r²SCAN+D4 run on orthorhombic Sb₄S₃ (No. 62) finished: net magnetic moment = 0.0 μB per atom
hybrid DFT (HSE06) run on rhombohedral CdBr (No. 166) finished: formation energy = -0.7 eV per atom
DFT (r2SCAN) run on NaSr4Ge3 (I4/mcm) (remark: the magnetic order is undecided) finished: net magnetic moment = 0.0 μB per atom
r²SCAN+U run on triclinic Cu₂Cd₃(AsO₄)₄ (No. 1) finished: Debye mean of the sound speeds = 2.16 km/s, highest sound speed in any direction = 5.34 km/s, lowest sound speed in any direction = 1.37 km/s, acoustic impedance of a polycrystal = 18.7 MRayl, least lattice thermal conductivity at 300 K by Cahill's model = 0.71 W/(m K)
DFT (r2SCAN) run on Y4CdIn3 (P4/mmm) finished: formation energy = -0.6 eV per atom
HSEsol run on tetragonal ordered CaTe₀.₈S₀.₂ (No. 119) finished: calculated least direct gap = 3.48 eV, calculated band gap with spin-orbit coupling = 3.33 eV, density = 3.30 g/cm³, energy above competing phases = 288 meV/atom
AMSET without the carriers' screening of phonons (r²SCAN's bands fitted to HSE06's, with spin-orbit coupling) run on Mg2InSbN4 (Pmn21) finished: mobility of electrons at 900 K by AMSET = 64 cm²/(V s), peak power factor with electrons at 900 K by AMSET = 4.7 μW/(cm K²), Seebeck coefficient with 10¹⁹ electrons per cm³ at 900 K by AMSET = -222 μV/K, peak figure of merit with electrons at 900 K for an assumed lattice = 0.32, mobility of electrons at 900 K by AMSET along the second-best axis = 63 cm²/(V s), rate at which polar phonons scatter electrons in the pure crystal at 900 K = 115.4 per ps
DFT (r2SCAN) run on rhombohedral Y₃CoO₆ (No. 148), temperature: 300, grain: 20 finished: lattice thermal conductivity along c at 300 K by the Boltzmann equation in r2SCAN = 9.27 W/(m K)
DFT (r2SCAN) run on tetragonal Mg₄In₂N (No. 141) finished: spin polarisation of the current, negative for the minority spin = 0.00 %, lowest plasma frequency of any direction = 1.67 eV, highest plasma frequency of any direction = 4.45 eV, resistivity times mean free path = 31.8 10⁻¹⁶ Ω m², resistivity times mean free path, along the best axis = 23.0 10⁻¹⁶ Ω m², resistivity times mean free path, along the worst axis = 138.9 10⁻¹⁶ Ω m²
r²SCANh run on monoclinic CsSrSiO₃(OH) (No. 4) finished: volume = 16 Å³ per atom
DFT (PBEsol) run on hexagonal Sc₃Pt₂In₃ (No. 189) finished: resistivity at 300 K of a square wire 8 nm wide = 17.9 μΩ cm
r²SCANh run on hexagonal InGaS₃ (No. 169) finished: static dielectric constant = 9